- freestanding HfO2 membrane with (-111) faces and 6 cation layers, derived from the monoclinic P21/c polymorph, bare, doped with 1 Si for Hf per 44 Å² cell, dopants in the outermost cation layer: r2SCAN on r2SCAN+rVV10 geometries (remark: not checked against measurements) silicon doping energy ΔE for film + SiO2 (α-cristobalite) → doped film + HfO2 (monoclinic) 1.111 eV per Si, doping-induced shift of the dopant-side vacuum level relative to the far-side vacuum level 0.77 eV
- freestanding Hf0.5Zr0.5O2 membrane with (-111) faces and 6 cation layers, derived from the monoclinic P21/c polymorph, Hf and Zr in alternate planes, bare, doped with 1 Si for Hf per 44 Å² cell, dopants in the outermost cation layer: r2SCAN+rVV10 (remark: not checked against measurements) silicon doping energy ΔE for film + SiO2 (α-cristobalite) → doped film + HfO2 (monoclinic) 0.950 eV per Si, doping-induced shift of the dopant-side vacuum level relative to the far-side vacuum level 0.72 eV
- freestanding ZrO2 membrane with (-111) faces and 6 cation layers, derived from the monoclinic P21/c polymorph, bare, doped with 1 Si for Zr per 44 Å² cell, dopants in the middle layers: LDA on r2SCAN+rVV10 geometries (remark: not checked against measurements) silicon doping energy ΔE for film + SiO2 (α-cristobalite) → doped film + ZrO2 (monoclinic) 1.968 eV per Si, unsigned change in vacuum-level step relative to the undoped film 0.40 eV